Relaxed structures from a DFT study of interstitial Mg at the threading screw (c-type) dislocation in AlN (P63mc)

They can include metastable forms and reference structures, such as a clean host or a free molecule. Learned potentials proposed many of the starting structures, and made any amorphous part.

The defect in the dipole's cell (Al336MgN336, charge +1, net moment 1 μB), relaxed in r2SCAN:
673
Lattice="17.0646 -18.8737 2.4891 20.2065 18.8737 -2.4891 0 0 9.9566" pbc="T T T"
N 26.639 11.69 -1.423
N 15.844 14.325 -1.357
N 17.377 11.67 -1.342
N 20.454 11.698 -1.217
N 23.545 11.705 -1.244
N 18.904 14.412 -1.133
N 22.002 14.411 -1.073
Al 14.227 9.88 -1.016
Al 26.664 9.891 -0.874
Al 15.795 7.218 -0.815
Al 17.348 9.879 -0.767
Al 15.799 12.532 -0.841
N 20.442 17.117 -0.843
Al 25.09 7.22 -0.73
Al 20.445 9.893 -0.655
Al 23.549 9.904 -0.689
Al 25.115 12.586 -0.685
Al 18.891 7.191 -0.635
Al 21.993 7.2 -0.604
Al 18.896 12.588 -0.642
Al 22.002 12.593 -0.588
Al 17.337 15.282 -0.566
Al 17.336 4.503 -0.537
Al 23.546 4.511 -0.476
Al 20.437 4.503 -0.436
Al 20.451 15.285 -0.425
Al 18.885 1.811 -0.199
Al 21.976 1.814 -0.166
Al 25.08 1.805 -0.228
N 4.919 4.513 -0.121
Al 17.309 -0.879 0.12
Al 20.423 -0.88 0.125
Al 1.815 0.888 0.054
Al 4.904 0.886 0.069
Al 32.864 0.903 0.118
Al 35.992 0.88 0.079
N 7.981 4.619 0.092
Al 14.117 -0.922 0.21
Al 23.52 -0.877 0.193
Al 7.941 0.928 0.24
N 9.333 2.078 0.169
N 32.817 4.484 0.161
N 28.014 -2.028 0.322
Al 26.571 -0.878 0.41
N 9.596 7.208 0.41
Al 15.768 -3.577 0.507
Al 6.457 3.598 0.47
N 11.066 -4.499 0.598
Al 25.066 -3.59 0.603
N 11.157 4.505 0.592
N 11.151 9.89 0.562
N 29.764 -4.501 0.707
Al 11.059 1.496 0.674
N 29.691 4.428 0.68
Al 12.666 -3.528 0.828
Al 31.317 3.501 0.844
Al 7.977 6.349 0.81
N 12.705 7.202 0.769
Al 26.598 -6.341 0.936
Al 29.682 -1.492 0.935
Al 9.446 3.772 0.88
N 28.185 7.18 0.882
N 14.255 9.891 0.884
N 7.975 -4.482 1.046
Al 28.069 -3.743 1.041
N 31.463 -1.957 1.045
N 12.868 1.96 1.044
N 26.631 9.877 1.025
N 14.275 4.551 1.108
N 15.811 7.206 1.085
N 17.358 9.894 1.131
N 15.809 12.586 1.053
Al 11.13 -6.281 1.176
N 9.56 -1.735 1.211
N 26.605 4.494 1.176
Al 11.114 6.301 1.174
N 25.066 7.199 1.166
N 20.443 9.9 1.246
N 23.532 9.904 1.21
N 25.088 12.599 1.217
Al 9.571 -8.982 1.314
Al 29.733 -6.315 1.29
N 4.898 -4.469 1.331
Al 29.775 6.258 1.261
N 18.893 7.182 1.264
N 21.982 7.191 1.297
Al 12.669 8.991 1.329
N 18.901 12.612 1.257
N 21.993 12.609 1.311
N 17.351 15.323 1.328
N 17.336 4.472 1.362
N 23.52 4.487 1.426
Al 8.014 -6.294 1.544
Al 9.564 -3.615 1.502
N 6.428 -1.771 1.512
N 34.388 -1.729 1.549
N 20.428 4.476 1.465
Al 28.221 8.981 1.463
Al 14.226 11.675 1.475
N 20.449 15.311 1.473
Al 31.331 -3.703 1.602
N 3.347 -1.764 1.642
N 15.76 1.746 1.598
Al 12.698 3.677 1.566
Al 14.231 6.339 1.585
Al 15.785 8.999 1.625
N 18.865 1.769 1.701
N 21.955 1.775 1.736
N 24.999 1.778 1.675
N 28.006 1.767 1.676
Al 28.152 3.651 1.75
Al 26.643 6.319 1.658
Al 25.096 8.997 1.724
Al 17.345 11.679 1.736
Al 26.651 11.655 1.659
Al 15.791 14.364 1.706
Al 17.328 6.294 1.826
Al 18.89 8.987 1.803
Al 21.993 8.997 1.84
Al 23.55 11.692 1.834
Al 6.467 -3.605 1.902
Al 15.764 3.603 1.931
Al 20.434 6.296 1.932
Al 23.537 6.306 1.888
Al 20.444 11.691 1.86
Al 18.888 14.387 1.943
N 17.302 -0.931 2.015
N 20.428 -0.922 2.026
N 1.801 0.931 1.952
N 4.903 0.934 1.974
N 35.95 0.941 1.97
N 32.72 1.029 2.045
Al 25.072 3.619 2.022
Al 22.001 14.385 2.004
Al 3.356 -3.594 2.053
N 14.093 -0.978 2.131
N 23.543 -0.924 2.101
N 7.944 0.941 2.103
Al 18.871 3.601 2.102
Al 21.975 3.608 2.134
Al 7.887 -0.886 2.21
Al 32.799 -0.893 2.161
Al 10.678 -0.726 2.194
Al 14.126 0.945 2.202
Al 20.446 17.074 2.235
N 18.875 -14.367 2.304
N 18.874 -3.608 2.287
N 21.99 -3.606 2.326
Al 1.799 -0.903 2.34
Al 4.894 -0.907 2.314
N 26.635 -0.927 2.306
Al 35.955 -0.899 2.319
N 15.752 -14.364 2.376
N 15.753 -3.617 2.402
Al 29.182 0.604 2.39
Al 17.304 0.909 2.361
Al 20.408 0.912 2.414
Al 23.483 0.92 2.442
Al 26.449 0.913 2.423
N 10.969 0.991 2.431
N 6.473 3.624 2.375
N 17.319 -11.68 2.495
N 20.431 -11.671 2.477
N 18.877 -8.983 2.522
N 17.32 -6.296 2.502
N 20.432 -6.288 2.462
N 25.103 -3.61 2.508
N 23.525 -11.64 2.607
N 15.767 -8.998 2.626
N 21.984 -8.97 2.566
N 23.547 -6.292 2.576
Al 3.359 1.788 2.647
N 14.199 -11.678 2.669
N 14.208 -6.338 2.692
N 12.638 -3.682 2.733
Al 15.739 -1.768 2.744
Al 18.867 -1.779 2.697
Al 21.978 -1.779 2.739
Al 34.401 1.797 2.698
N 9.551 3.696 2.739
N 8.023 6.328 2.71
Al 17.328 -15.285 2.834
Al 20.427 -15.29 2.832
N 25.1 -8.988 2.756
N 26.649 -6.314 2.836
N 29.695 -1.096 2.757
Al 6.437 1.788 2.76
N 31.286 3.674 2.763
N 12.64 -8.993 2.877
Al 20.427 -4.474 2.946
N 28.177 -3.666 2.933
Al 25.08 -1.779 2.897
Al 14.229 -15.284 2.981
Al 18.881 -12.589 3.015
N 11.071 -11.69 2.981
Al 17.327 -4.476 2.984
Al 9.491 1.849 3.037
Al 4.911 4.49 2.954
Al 15.781 -12.586 3.108
Al 21.973 -12.583 3.074
Al 17.336 -9.891 3.137
Al 20.428 -9.882 3.111
Al 18.882 -7.179 3.083
Al 21.974 -7.173 3.124
N 11.083 -6.302 3.076
Al 23.526 -4.478 3.056
N 11.155 6.277 3.075
Al 23.513 -9.868 3.236
N 9.532 -8.992 3.212
Al 15.791 -7.201 3.195
N 29.774 -6.292 3.188
Al 14.242 -4.537 3.182
Al 7.977 4.523 3.224
Al 32.901 4.548 3.197
N 29.735 6.313 3.162
N 12.704 8.971 3.229
Al 12.67 -12.585 3.347
Al 14.23 -9.886 3.312
Al 25.066 -7.197 3.314
Al 12.728 -1.959 3.322
Al 28.151 -1.861 3.329
N 7.955 -6.329 3.444
Al 26.586 -4.524 3.363
N 9.423 -3.724 3.372
Al 31.351 1.97 3.373
N 28.188 8.995 3.364
N 14.263 11.665 3.374
Al 26.628 -9.88 3.491
Al 12.678 -7.2 3.473
N 31.321 -3.573 3.488
N 12.665 3.519 3.464
N 14.245 6.27 3.479
Al 9.562 7.19 3.481
N 15.807 8.972 3.523
Al 11.12 -9.897 3.613
Al 28.18 -7.197 3.614
N 28.07 3.783 3.587
N 26.592 6.353 3.555
N 25.072 9.009 3.622
Al 11.118 9.879 3.642
N 17.374 11.667 3.631
N 26.632 11.676 3.559
N 15.854 14.347 3.59
Al 11.1 -4.511 3.663
Al 11.07 4.494 3.69
N 17.344 6.266 3.725
N 18.905 8.972 3.701
N 21.992 8.989 3.741
N 23.544 11.707 3.734
Al 9.565 -7.207 3.831
Al 29.722 -4.522 3.792
N 6.427 -3.574 3.811
N 10.965 -1.377 3.796
N 15.782 3.56 3.821
Al 29.748 4.558 3.771
N 20.439 6.274 3.831
N 23.525 6.286 3.789
N 20.455 11.693 3.761
N 18.914 14.396 3.845
N 29.637 1.362 3.909
N 25.06 3.585 3.927
Al 12.658 7.185 3.859
N 22.008 14.409 3.905
N 3.338 -3.567 3.953
N 18.88 3.572 4
N 21.974 3.576 4.032
Al 28.207 7.215 3.954
Al 14.224 9.871 3.965
N 7.906 -0.867 4.058
N 32.809 -0.814 4.065
N 14.119 0.864 4.116
Al 26.656 9.886 4.107
Al 15.799 12.545 4.121
N 20.467 17.108 4.135
Al 7.966 -4.592 4.162
Al 9.288 -2.055 4.197
Al 31.183 -1.797 4.181
N 1.794 -0.873 4.239
N 4.882 -0.873 4.214
N 35.955 -0.865 4.213
Al 14.191 4.483 4.161
Al 15.772 7.184 4.163
Al 17.34 9.872 4.208
N 17.304 0.876 4.253
N 20.42 0.881 4.312
N 23.511 0.884 4.342
N 26.535 0.876 4.281
Al 12.447 1.761 4.273
Al 27.937 2.065 4.326
Al 26.573 4.629 4.29
Al 18.879 7.186 4.341
Al 25.075 7.238 4.25
Al 20.441 9.89 4.323
Al 23.543 9.908 4.289
Al 18.897 12.578 4.335
Al 25.114 12.588 4.293
Al 4.899 -4.498 4.409
Al 17.306 4.491 4.438
Al 21.983 7.201 4.375
Al 22.002 12.593 4.39
Al 17.35 15.258 4.414
N 3.393 1.816 4.546
Al 20.422 4.5 4.542
Al 23.524 4.513 4.504
Al 6.433 -1.806 4.648
N 15.808 -1.823 4.64
N 18.9 -1.807 4.596
N 22.021 -1.804 4.64
Al 34.368 -1.795 4.603
Al 15.7 1.801 4.616
N 34.491 1.858 4.582
Al 20.458 15.279 4.552
N 20.429 -15.256 4.732
N 17.316 -15.249 4.732
Al 3.348 -1.804 4.726
N 6.526 1.812 4.661
N 20.45 -4.491 4.847
N 25.181 -1.801 4.803
Al 18.852 1.808 4.772
Al 21.961 1.815 4.819
Al 25.044 1.831 4.803
N 14.201 -15.231 4.871
N 18.881 -12.57 4.915
N 17.337 -4.502 4.883
N 9.71 1.856 4.895
N 4.946 4.504 4.856
N 15.767 -12.562 5.006
N 21.988 -12.565 4.975
N 17.333 -9.887 5.036
N 20.439 -9.876 5.011
N 18.889 -7.187 4.983
N 22 -7.179 5.024
N 23.575 -4.489 4.96
Al 1.838 0.891 5.029
Al 36.028 0.899 5.031
Al 17.323 -17.079 5.131
N 23.544 -9.869 5.135
N 15.792 -7.221 5.093
N 14.269 -4.611 5.078
Al 17.348 -0.881 5.087
Al 20.446 -0.88 5.103
Al 4.944 0.883 5.058
N 8.062 4.516 5.114
N 32.939 4.664 5.088
N 12.653 -12.528 5.233
N 14.213 -9.869 5.209
N 25.11 -7.194 5.211
N 12.912 -2.073 5.156
Al 14.304 -0.926 5.236
Al 23.563 -0.873 5.175
Al 8.136 0.922 5.168
Al 33.025 0.938 5.176
N 31.627 2.142 5.224
N 26.685 -4.502 5.253
N 28.431 -1.763 5.273
Al 18.882 -14.387 5.382
N 26.663 -9.888 5.389
N 12.65 -7.2 5.375
Al 18.891 -3.574 5.366
Al 21.994 -3.573 5.405
Al 26.716 -0.849 5.378
N 9.61 7.194 5.378
Al 15.784 -14.381 5.461
N 11.092 -9.88 5.512
N 28.225 -7.205 5.512
Al 20.436 -6.271 5.541
Al 15.793 -3.593 5.468
Al 6.482 3.58 5.465
N 11.152 9.877 5.541
Al 17.34 -11.687 5.574
Al 20.431 -11.681 5.555
Al 18.887 -8.979 5.599
Al 21.978 -8.971 5.647
Al 17.343 -6.281 5.576
N 11.088 -4.499 5.563
Al 25.097 -3.57 5.603
N 11.179 4.499 5.583
N 29.744 4.552 5.649
Al 14.24 -11.664 5.738
Al 23.514 -11.668 5.695
Al 15.8 -8.995 5.705
N 9.536 -7.196 5.731
Al 23.536 -6.274 5.656
N 29.798 -4.528 5.681
Al 11.181 -1.501 5.651
Al 29.892 1.555 5.7
Al 25.079 -8.987 5.834
Al 14.269 -6.344 5.785
Al 9.582 3.524 5.803
Al 8.018 6.292 5.781
N 12.702 7.186 5.755
Al 26.635 -6.299 5.911
Al 12.799 -3.77 5.862
Al 31.461 3.877 5.863
N 28.178 7.218 5.858
N 14.256 9.872 5.862
Al 12.68 -8.987 5.953
Al 28.205 -3.59 5.972
N 9.371 -1.958 6.01
N 14.263 4.481 6.044
N 26.636 9.908 6.007
N 15.84 12.526 6.02
Al 11.126 -11.667 6.059
Al 11.128 -6.298 6.14
N 7.964 -4.548 6.066
N 31.372 -1.845 6.112
N 15.805 7.182 6.058
N 25.063 7.225 6.149
N 17.365 9.869 6.106
N 12.679 1.732 6.211
N 28.115 1.946 6.181
N 26.574 4.57 6.169
Al 11.111 6.279 6.165
N 18.896 7.176 6.242
N 20.446 9.896 6.224
N 23.533 9.915 6.189
N 18.909 12.599 6.238
N 25.099 12.614 6.193
Al 9.571 -8.985 6.288
Al 29.736 -6.316 6.28
N 4.899 -4.465 6.309
N 17.338 4.474 6.34
Al 29.777 6.337 6.256
N 21.984 7.191 6.276
Al 12.67 8.977 6.308
N 21.999 12.612 6.29
N 17.365 15.298 6.324
N 20.437 4.474 6.443
N 23.53 4.48 6.405
Al 28.221 9.01 6.445
Al 14.235 11.654 6.445
Al 8.008 -6.336 6.546
Al 9.541 -3.678 6.531
Al 31.33 -3.68 6.515
N 34.437 -1.783 6.503
N 6.478 -1.743 6.544
N 15.812 1.774 6.52
Al 12.677 3.613 6.497
Al 14.225 6.293 6.539
N 20.461 15.309 6.452
N 3.367 -1.762 6.627
Al 28.164 3.714 6.617
Al 15.785 8.979 6.598
Al 26.672 11.695 6.638
Al 29.851 -1.04 6.663
N 18.89 1.771 6.672
N 21.995 1.773 6.717
N 25.116 1.767 6.696
Al 26.64 6.361 6.66
Al 25.099 9.019 6.706
Al 17.363 11.646 6.715
Al 15.844 14.266 6.698
Al 17.33 6.292 6.804
Al 18.897 8.977 6.781
Al 21.998 8.997 6.818
Al 20.454 11.687 6.839
Al 23.559 11.702 6.812
Al 6.474 -3.6 6.881
N 1.848 0.929 6.929
N 36.056 0.935 6.932
Al 15.771 3.607 6.908
Al 20.439 6.293 6.911
Al 23.544 6.308 6.865
Al 18.907 14.376 6.924
N 17.356 -17.046 7.025
Al 3.362 -3.593 7.035
N 17.347 -0.929 6.993
N 20.455 -0.921 7.004
N 4.955 0.935 6.953
N 33.123 0.9 7.016
Al 25.099 3.628 7.015
Al 22.014 14.387 6.983
N 14.298 -0.943 7.102
N 23.58 -0.923 7.071
Al 32.913 -0.923 7.13
N 8.158 0.98 7.088
Al 18.88 3.602 7.077
Al 21.987 3.607 7.116
Al 8.11 -0.943 7.157
Al 11.576 0.706 7.19
N 30.265 0.711 7.23
Al 14.36 0.883 7.213
Al 20.463 17.073 7.211
N 18.893 -14.366 7.283
N 18.89 -3.606 7.266
N 22.003 -3.605 7.304
N 26.768 -0.953 7.273
Al 1.82 -0.904 7.318
Al 4.933 -0.905 7.298
Al 35.985 -0.905 7.28
Al 17.346 0.912 7.335
N 15.785 -14.349 7.36
N 20.441 -6.29 7.441
N 15.776 -3.619 7.374
N 11.265 -1.01 7.42
Al 20.437 0.914 7.39
Al 23.549 0.921 7.418
Al 26.723 0.974 7.388
N 6.497 3.621 7.36
N 17.335 -11.672 7.474
N 20.444 -11.675 7.456
N 18.886 -8.982 7.5
N 21.994 -8.979 7.546
N 17.332 -6.295 7.477
N 25.118 -3.603 7.496
N 23.55 -11.673 7.591
N 14.236 -11.622 7.639
N 15.782 -8.98 7.604
N 23.554 -6.292 7.555
Al 3.396 1.787 7.623
N 25.104 -8.999 7.731
N 14.226 -6.321 7.685
N 12.695 -3.697 7.722
Al 18.895 -1.778 7.678
Al 22.001 -1.775 7.715
Al 6.514 1.77 7.696
Al 34.568 1.791 7.714
Al 31.66 1.895 7.668
N 9.61 3.681 7.708
N 31.357 3.719 7.713
N 8.036 6.338 7.672
Al 17.347 -15.282 7.814
Al 20.446 -15.291 7.81
N 26.654 -6.336 7.802
Al 15.811 -1.784 7.766
Al 14.25 -15.252 7.942
N 12.649 -8.973 7.854
Al 20.438 -4.474 7.925
N 28.213 -3.697 7.859
Al 25.118 -1.754 7.859
Al 4.925 4.483 7.936
Al 18.892 -12.588 7.994
N 11.091 -11.648 7.966
N 11.087 -6.274 8.041
Al 17.342 -4.479 7.959
Al 23.534 -4.475 8.038
Al 12.754 -1.853 8.03
Al 15.795 -12.569 8.08
Al 21.985 -12.593 8.055
Al 17.344 -9.885 8.116
Al 20.435 -9.885 8.089
Al 18.889 -7.179 8.061
Al 21.981 -7.178 8.102
N 11.159 6.3 8.066
Al 23.524 -9.888 8.212
N 9.535 -8.963 8.19
Al 15.804 -7.19 8.182
N 29.772 -6.322 8.18
Al 14.272 -4.519 8.209
Al 8.006 4.537 8.153
Al 32.931 4.538 8.226
N 29.746 6.303 8.154
N 12.707 8.984 8.207
Al 12.726 -12.489 8.336
Al 14.248 -9.852 8.293
Al 25.068 -7.207 8.286
Al 26.604 -4.547 8.299
Al 9.523 1.958 8.293
N 28.191 8.991 8.344
N 14.262 11.672 8.346
Al 12.683 -7.181 8.447
N 7.994 -6.267 8.441
N 31.417 -3.766 8.401
N 9.575 -3.522 8.428
Al 28.087 -1.971 8.436
N 12.819 3.721 8.366
N 14.285 6.326 8.439
Al 26.629 -9.896 8.467
N 28.154 3.685 8.465
Al 9.564 7.195 8.465
N 15.817 8.993 8.499
Al 11.126 -9.863 8.594
Al 28.177 -7.212 8.596
N 29.87 -1.397 8.59
N 26.616 6.326 8.552
N 25.081 9.004 8.603
Al 11.116 9.877 8.62
Al 11.171 -4.493 8.661
Al 11.144 4.511 8.65
Al 29.779 4.509 8.717
N 17.356 6.277 8.706
N 18.91 8.976 8.682
N 21.995 8.99 8.719
Al 9.582 -7.18 8.822
Al 29.746 -4.543 8.752
N 6.457 -3.557 8.772
N 11.282 1.366 8.783
N 15.813 3.574 8.817
N 20.447 6.276 8.81
N 23.533 6.283 8.763
Al 12.675 7.201 8.825
N 3.355 -3.565 8.934
N 25.083 3.58 8.908
Al 28.222 7.205 8.941
N 32.885 -0.885 9.008
Al 30.222 0.368 9.01
N 18.899 3.574 8.976
N 21.988 3.578 9.013
Al 8.046 -4.481 9.121
N 8.119 -0.862 9.071
N 14.34 0.864 9.059
Al 31.516 -2.105 9.169
Al 9.787 -1.76 9.225
N 1.812 -0.874 9.217
N 4.934 -0.872 9.191
N 35.976 -0.87 9.184
N 17.358 0.877 9.233
Al 12.957 2.052 9.19
Al 14.274 4.591 9.161
Al 26.662 4.554 9.227
N 26.589 0.806 9.281
N 20.436 0.88 9.287
N 23.517 0.875 9.307
Al 4.928 -4.484 9.385
N 3.361 1.817 9.521
Al 6.537 -1.797 9.566
N 18.87 -1.806 9.579
N 21.988 -1.808 9.615
Al 34.418 -1.804 9.601
N 6.444 1.828 9.591
N 31.285 1.758 9.616
N 34.421 1.817 9.615
Mg 28.11 2.011 9.629
N 17.337 -15.251 9.716
N 20.446 -15.256 9.71
Al 3.38 -1.8 9.697
N 15.73 -1.808 9.667
Al 15.806 1.808 9.659
N 20.432 -4.492 9.825
N 25.088 -1.825 9.757
N 14.227 -15.246 9.85
N 18.884 -12.567 9.894
N 17.311 -4.494 9.861
N 23.544 -4.504 9.937
N 12.548 -1.856 9.888
N 15.772 -12.557 9.981
N 21.993 -12.571 9.955
N 17.326 -9.877 10.016
N 20.435 -9.877 9.99
N 18.877 -7.184 9.962
N 21.987 -7.184 10.001
Al 17.378 -17.083 10.112
N 23.537 -9.877 10.109
N 15.767 -7.191 10.079
N 14.19 -4.513 10.1
N 12.673 -12.534 10.238
N 14.211 -9.863 10.193
N 25.086 -7.221 10.185
N 26.613 -4.592 10.198
N 12.636 -7.19 10.345
Al 18.873 -3.574 10.344
Al 15.799 -14.373 10.431
Al 18.895 -14.384 10.361
N 26.661 -9.888 10.368
Al 21.975 -3.576 10.382
Al 20.434 -11.682 10.534
N 11.092 -9.878 10.492
N 28.213 -7.208 10.498
Al 20.427 -6.272 10.519
Al 17.341 -11.681 10.552
Al 18.883 -8.976 10.578
Al 21.974 -8.974 10.623
Al 17.331 -6.273 10.559
Al 23.523 -6.283 10.631
Al 14.251 -11.659 10.729
Al 23.519 -11.672 10.665
Al 15.791 -8.978 10.686
N 9.539 -7.188 10.719
Al 25.069 -9 10.812
Al 14.228 -6.29 10.758
Al 12.678 -8.977 10.933
Al 11.131 -11.668 11.042
N 17.321 -17.056 12.014
